Simulation summary

[r2SCAN meta-GGA] ZnMnSe2 [R3m]: electron effective mass m* = 0.20 m0
[r2SCAN meta-GGA] Na3Mn2ScSe6 [C2/m]: shortest Mn–Se bond length = 2.63 Å, shortest Sc–Se bond length = 2.70 Å, shortest Na–Se bond length = 2.93 Å
[r2SCAN meta-GGA] MgRhZn [Imma, #74] (remark: metallic, and in good metals electrons carry most of the heat): electronic part of the thermal conductivity at 300 K derived from the electrical resistivity via the W–F law = 75 W/m·K, Pugh's ratio B/G = 2.13, longitudinal sound velocity = 5.38 km s⁻¹, transverse sound velocity = 2.89 km s⁻¹, average sound speed v_avg = 3.23 km s⁻¹, T_D = 385 K, minimal lattice thermal conductivity (k_min) = 0.99 W/m·K
[r2SCAN meta-GGA] Mn₄GaSiC₂ [P6̄m2, #187]: largest local spin moment inside an integration sphere = 2.22 μ_B, average spin splitting in the highest 1 eV of occupied states = 0.025 eV, average spin splitting in the lowest 1 eV of unoccupied states = 0.020 eV, maximum current spin polarization = 0.0 %